Mo substituting for Ru at the coincidence interface of RuAl(110) with O-terminated α-quartz SiO2(0001), one solute atom per 1.26 nm², matched at 10:6 surface cells, rotated by 0°, SiO2 strained by 1.1% and -1% | DFT-r2SCAN (remark: not checked against measurements; an idealized interface, with no sites tried inside the SiO2; the partner has distorted; may not be fully relaxed; the host has moments that may be an artifact; the interface was relaxed in a higher electronic state) | minimum segregation energy over all sites, relative to a substitutional site in bulk RuAl (negative if bound) -2.23 eV